DFT results

Calculations on a randomly substituted solid solution of CdSi$_{0.75}$Ge$_{0.25}$P$_2$ [I$\bar{4}$2d] with r2SCAN yield a ΔH$_{mix}$ of 0.9 meV per atom, an interaction parameter of mixing Ω$_{mix}$ of 0.019 eV per shared site, a theoretical density of 4.12 g/cm³ and a unit-cell volume increase over the Vegard value of 0.0 %.
With HSE06, we obtain for monoclinic NdP$_5$(110) surface [P2$_1$/m] (top layer half a plane of P, then P and P, from the bulk band edges) (remark: 4f levels left out) an E$_{vac}$ − E$_{VBM}$ of 5.2 eV.
Calculations on interstitial H (H$_{i}$) in stibnite antimony(III) sulfide [Pnma] (in the growth limit that most favours this defect) with r2SCAN+rVV10 with HSE06 band edges yield a formation energy at the VBM for charge state +1 of -0.07 eV and a formation energy at the VBM for charge state -1 of 2.47 eV.
Calculations on the (110) surface of AlF3 [Pm-3m] (ending in half a plane of F over AlF, from the bulk band edges) with r2SCAN yield an EA of 4.3 eV.